First-principles data

When ZnMnF6 (P-31c) is calculated with r²SCAN+U, the site-averaged Mn spin moment (incl. induced contributions) is 3 μB.
We ran r2SCAN on FeAsP (P21/c) and found that its electric field gradient Vzz at P is -8.24 ×10²¹ V/m² and its η of the EFG at P is 0.38.
When KCOF3 (P21/c) is calculated with r2SCAN, the per-atom electron population of the occupied K(3p) states is 6.0, the potassium 3p band centre (filled states only, valence band top at zero) is -10.19 eV, the per-atom electron population of the occupied C(2p) states is 1.3, the carbon 2p band centre (filled states only, valence band top at zero) is -6.63 eV, the per-atom electron population of the occupied O(2p) states is 4.8 and the oxygen 2p band centre (filled states only, valence band top at zero) is -1.33 eV.
We ran r²SCAN+rVV10 shifted to the HSE06 gap on TlGdSe4 (P4/nbm) and found that its real part of the refractive index at 589 nm with the electric field perpendicular to c is 3.49 and its refractive index along the c axis at 589 nm is 3.02.
When ScTa2C2 (C2/c) is calculated with r2SCAN, the ratio of absorption cross-section to particle volume for a small sphere suspended in water at wavelengths of 400 to 700 nm is 17 μm²/μm³ and the ratio of absorption cross-section to particle volume for a small sphere suspended in water at wavelengths of 700 to 1350 nm is 6.2 μm²/μm³.
When Zr6MoRh (I4/mmm) is calculated with r2SCAN, the average volume per atom is 20.5 Å^3/atom.
When Y2CoZnC (P4/mmm) is calculated with r²SCAN + spin-orbit coupling, the mL(Co) with spins along the c direction is 0.061 μB and the Co orbital magnetic moment (spin quantization axis along a) is 0.042 μB.
When As2Se2S (R-3m) is calculated with r²SCAN+rVV10, the average atomic basin volume of arsenic from Bader analysis is 16.6 Å³, the average atomic basin volume of selenium from Bader analysis is 28.3 Å³ and the average atomic basin volume of sulfur from Bader analysis is 20.8 Å³.
When C10H15N5O4 (P21) is calculated with r²SCAN+rVV10, the modulus of rigidity is 7.9 GPa, the Young's modulus of elasticity is 20.8 GPa, the Poisson ratio is 0.32, the theoretical density is 1.60 g cm⁻³, the K is 17.0 GPa and the universal anisotropy index A^U is 4.4.
We ran r2SCAN on BaRhSn2Ge (I4mm) and found that its average volume per atom is 24.8 Å^3/atom.
We ran HSE06 on CsPuSF2 (Cmcm) and found that its calculated VBM–CBM gap is 1.04 eV.
We ran r²SCAN+U on Rb3Mn4F12 (Im-3m) and found that its interband contribution to ε2 at 3 eV is 0.00 and its interband contribution to ε2 at 5 eV is 0.00.